According to r²SCAN, Ta5AlP2 (space group I4/mcm) has an abs. cross section per particle volume (small sphere in water, 400–700 nm) of 13 μm²/μm³ and an abs. cross section per particle volume (small sphere in water, 700–1350 nm) of 5.3 μm²/μm³.
According to r²SCAN+rVV10, TaNbSe4 (space group C2/m) has an interband contribution to ε<sub>2</sub> at 0.5 eV of 17, an interband contribution to ε<sub>2</sub> at 0.75 eV of 14, an interband contribution to ε<sub>2</sub> at 1 eV of 17, an interband contribution to ε<sub>2</sub> at 1.25 eV of 15, an interband contribution to ε<sub>2</sub> at 1.5 eV of 9.0 and an interband contribution to ε<sub>2</sub> at 2 eV of 4.4.
According to HSE06, KBiNiBr<sub>6</sub> (space group P312) has a maximum magnitude of the atomic-sphere moment μ(Ni) of 1.67 μ_B.
According to r²SCAN, Mg<sub>3</sub>Zn<sub>2</sub>Ga (space group Cmmm) has a maximum ρλ over the transport axes of 9.32 ×10⁻¹⁶ Ω m².
According to r²SCAN, Rh4SnSi3 (space group Pm) has a number of 3p electrons per silicon atom in filled states of 2.6 and a Si 3p-band center vs. E<sub>F</sub> (occupied states) of -3.94 eV.
At the r²SCAN+rVV10 level, Cs3KAu6S5 (space group P31m) shows a V/N of 30.6 A^3/atom.
According to r²SCAN, Y2Cu3Zn4 (space group Fmmm) (remark: elastically unstable) has a theoretical density of 7.02 g/cm³.
According to r²SCAN, NbV<sub>2</sub>Rh<sub>3</sub> (space group P4/mmm) has a bandwidth of hyperbolic dispersion of 0.00 eV and an average interband dielectric loss factor ε″ over the 800–2500 nm band of 46.